Computed values

Crystal, Space group, Case, Functional, Remark, Result
VCo8, I4/mmm, "neutral Co vacancy (next to 11 Co and 1 V), 27-atom cell", DFT-r2SCAN, doubtful, average outward displacement of the defect's nearest neighbors -0.009 angstrom; largest displacement of a host atom 0.086 angstrom
Ca2PbI6, P-31m, -, DFT-r2SCAN, -, hole effective mass (harmonic mean over directions) 2.599 m_0
NbRu5 (100), Cmmm, 5.7 Å thin film, optB86b-vdW, doubtful: it includes the strain energy of another functional's geometry, specific surface energy 3.40 J/m2
HfNiGe2 (100), P4/nmm, 9.5 Å thin film, HISS+SOC, -, electronic DOS in a window of about ±0.2 eV centered on the Fermi energy 0.392 states/eV per atom
PuNTe, P4/nmm, -, HSE06+D3(BJ), -, maximum atom-resolved spin moment 3.798 Bohr magnetons
Mg4RhNi, P4/mmm, "(110) surface, 6.6 Å film", DFT-r2SCAN, -, work function Φ 3.95 eV
Al5P3As2, Cm, -, DFT-HSE06, -, cell parameter a 13.03 angstrom; unit-cell parameter b 3.930 angstrom; c-axis length 9.625 angstrom; crystal density 2.925 g/cm³; nearest-neighbor distance averaged over all atoms 2.389 angstrom; lattice angle β of the conventional cell 119.5 degrees
MgNbCo2 (110), P4/mmm, 8.6 Å thin film, mBEEF, doubtful, work function Φ 4.28 eV
BaSrSn2F12, R-3m, -, WC, doubtful: it includes the strain energy of another functional's geometry, enthalpy of formation -3.20 eV atom⁻¹
GaAl4B3N8, Cm, "neutral N interstitial, 48-atom cell, from the pure elements", rev-vdW-DF2, doubtful: it includes the strain energy of another functional's geometry, defect formation enthalpy ΔH_f 1.99 eV
Hf6VAs2, P31m, "Ta(Hf) defect (12-fold site), 1 of 18 replaced", DFT (LDA), doubtful: it includes the strain energy of another functional's geometry, energy of substitution 0.21 eV
Hg2Zn5Te7, R3m, "v(Te)^{0} defect (site 1 of 7), 42-atom supercell", DFT-r2SCAN, "doubtful: the cell, or its vacuum, may be too small for this result", theoretical energy of the lowest unoccupied state relative to the highest occupied state 0.045 eV
Sr4IrO6, R-3c, -, N12, -, maximum atom-resolved spin moment 0.569 Bohr magnetons
Sc2VO5, I-4, "Ga(V) defect (4-fold site), 1 of 5 replaced", DFT-PBEsol, -, electronic DOS in a window of about ±0.4 eV centered on the Fermi energy 0.219 states/eV per atom; spin polarization near the Fermi level 95.20 %; net spin magnetic moment per cell 3 Bohr magnetons; maximum atom-resolved spin moment 0.595 Bohr magnetons
TaMo3Se6Te2, P3m1, -, DFT-PBEsol, -, electronic DOS in a window of about ±0.4 eV centered on the Fermi energy 0.275 states/eV per atom; maximum atom-resolved spin moment 0.000 Bohr magnetons
YLF (lithium yttrium fluoride), -, "Li(Y)^{0} defect, 24-atom supercell, elemental reference states", DFT-r2SCAN, "doubtful: the cell, or its vacuum, may be too small for this result", defect formation enthalpy ΔH_f 13.80 eV
FeTaNbS6, P1, -, r2SCAN+D3(BJ), -, "Voigt–Reuss–Hill shear modulus 29.30 GPa; E_Hill 74.07 GPa; E_mix (ref. FeTa2S6 and FeNb2S6, both Cm) -0.304 meV atom⁻¹; isotropic Poisson ratio (VRH) 0.264"
CdSnS2, P4/mmm, "v(Sn)^{0} defect, 32-atom supercell", BEEF-vdW, -, electronic DOS in a window of about ±0.4 eV centered on the Fermi energy 0.211 states/eV per atom
Zr2Co2Al, Immm, "v(Zr)^{0} defect, 30-atom supercell, elemental reference states", PET-OMat-S (machine-learned potential), -, defect formation enthalpy ΔH_f 3.25 eV
Ti2IrCo2PtAl2, P-4m2, "v(Ir)^{0} defect, 32-atom supercell, elemental reference states", MACE-MPA-0 (machine-learned potential), doubtful: it relaxed to a cell whose proportions differ from the given one's by over 8%, defect formation enthalpy ΔH_f 2.50 eV
La3SnSb2 (010), Immm, 9.7 Å thin film, DFT-r2SCAN, -, electronic DOS in a window of about ±0.2 eV centered on the Fermi energy 0.613 states/eV per atom
Co3Sn7, Im-3m, "Cd(Sn) defect (7-fold site), 1 of 28 replaced", r2SCAN+SOC, -, electronic DOS in a window of about ±0.4 eV centered on the Fermi energy 0.402 states/eV per atom
Sr3Ir2Ga4 (010), C2/m, 6.7 Å thin film, DFT-r2SCAN, -, work function Φ 3.37 eV
NbIr, -, "film with its surfaces parallel to the (001) planes, with a thickness of about 10 Å", DFT-PBEsol, -, theoretical energy gap 0.00 eV